compound & space group & system & method & remark & electron affinity [eV] \\
\hline
wurtzite MgTe & P63mc & (10-10) surface, 4.0 Å film & DFT-PBEsol & - & 2.96 \\
skippenite (Bi2Se2Te) & R-3m & sheet, 1 layer & PBE0@PBE & - & 4.26 \\
HfS$_{2}$ (hafnium disulphide) & #194 & 2D sheet, N = 2 layers & PBE+D3(BJ) & - & 5.91 \\
Bi$_{2}$InSbS$_{6}$ & #8 & 2D sheet, 1-layer & PBE+D3(BJ) & doubtful & 5.02 \\